r2SCAN+rVV10 predicts that ScCoFeGe2 (I-4m2) ((001)-plane biaxial strain: -2.25%, cell clamped out of plane) has a density of states within about 0.2 eV of the Fermi level of 0.546 states/eV per atom, an energy relative to the unstrained cell of 17.05 meV/atom and a mean in-plane stress, positive in tension of -8.656 GPa. HSE06 gives ordered HgS0.25Se0.75 (Pmmm) a volume of 22.9 Å³ per atom. r2SCAN gives NbMo2C2 (R-3m) (remark: without LO-TO splitting) a highest zone-center phonon frequency of 636 cm⁻¹. MS0 predicts that ordered Mg0.5Cd0.25Zn0.25Se (R3m) has a formation energy of -1.01 eV per atom. HSE06 gives Mn2Pt3 (I4/mmm) (remark: not the ground state) a volume of 15.3 Å³ per atom. GFN1-xTB (tight binding) gives SnSi5C6 (P31m) a hole mass (harmonic mean over directions) of 1.065 m_e. LDA predicts that ZrNiCuSi2 (I-4m2) ([100] axis strained uniaxially by +2.4%) has a volume of 13.5 Å³ per atom. r2SCAN predicts that ordered HgS0.2Se0.6Te0.2 (R3m) has a lowest optical phonon at the zone centre (negative if imaginary) of 14.23 cm⁻¹. PBEsol gives TiPd (P4/mmm) a formation energy of -0.51 eV per atom. HSE06 predicts that LaScAs (P4/nmm) has a volume of 25.0 Å³ per atom. r2SCAN predicts that Ca2La4CoNi3 (Cm) ((001) biaxial strain, ε = -2%) has a density of states within about 0.2 eV of the Fermi level of 0.799 states/eV per atom, an energy relative to the unstrained cell of 5.633 meV/atom and a mean in-plane stress, positive in tension of -1.580 GPa. vdW-DF2 gives B19 MoIr ((001) biaxial strain, ε = +1%) a lowest optical phonon at the zone centre (negative if imaginary) of 68.23 cm⁻¹.